We ran PET-OMat-S (machine-learned potential) on a C(i)[0] center in Pd4Pt4Fe (I4/mmm) (27-atom cell, from the pure elements) and found that its ΔEf is 1.24 eV.

We ran r2SCAN on a neutral O vacancy (site 7 of 7) in Na2S2O7 (P-1) (44-atom cell, from the pure elements) and found that its ΔEf is 2.49 eV.

When an Y(In)[0] center (site 3 of 3) in ordered YSc1.5In1.5N4 (P-4m2) (32-atom cell, from the pure elements) is calculated with HSE06, the ΔEf is -4.30 eV.

When a neutral Zn interstitial in Zn4S3Te (Amm2) (32-atom cell, from the pure elements) is calculated with HSE06, the ΔEf is 2.58 eV.

We ran PBEsol on an O(i)[0] center in ordered Ge0.75Si0.25O2 (C2) (24-atom cell, from the pure elements) and found that its ΔEf is 1.74 eV.

We ran HSE06 on a V(P)[0] center (site 5 of 5) in Ga2In4P5As (Cm) (36-atom cell, from the pure elements) (remark: doubtful: it includes the strain energy of another functional's geometry) and found that its ΔEf is 3.24 eV.

When a S(Se)[0] center (site 1 of 6) in SnHfSSe3 (P3m1) (36-atom cell, from the pure elements) is calculated with r2SCAN+D3(BJ)+SOC (remark: doubtful: it includes the strain energy of another functional's geometry), the ΔEf is -0.25 eV.

We ran r2SCAN on a neutral Ge-on-Fe antisite in FeAlGe (I4mm) (27-atom cell, from the pure elements) and found that its ΔEf is 3.54 eV.